HSE06 run on CdZn3Se3Te in #160 finished: formation energy = -0.8 eV/atom
PBEsol run on Hg4SSe2Te in #10 finished: formation energy = -0.1 eV/atom
LDA run on BeZn2STe2 in #186 finished: formation energy = -0.5 eV/atom
SevenNet-0 (machine-learned potential) run on NbV3Pt6Zn2 in #107 finished: formation energy = -0.5 eV/atom
LAK run on Ba2HgP2 in #139 finished: formation energy = -0.9 eV/atom
WC run on K2SrOsO6 in Fm-3m (remark: doubtful: it includes the strain energy of another functional's geometry) finished: formation energy = -1.8 eV/atom
r2SCAN run on HfZrSnTe6 in #156 (remark: doubtful: it includes the strain energy of another functional's geometry) finished: formation energy = -0.7 eV/atom
r2SCAN+rVV10 run on Co4NiPtGa6 in #139 finished: formation energy = -0.3 eV/atom
r2SCAN+rVV10 run on RbNiBiF6 in P3 (remark: doubtful: it relaxed to a cell whose proportions differ from the given one's by over 8%) finished: formation energy = -2.6 eV/atom
LDA run on CsRbGa2O4 in #82 finished: formation energy = -2.0 eV/atom
r2SCAN+rVV10+SOC run on CaTlSCl in #160 finished: formation energy = -1.8 eV/atom
r2SCAN run on Ti3Zn2NiInAl2 in #38 finished: formation energy = -0.4 eV/atom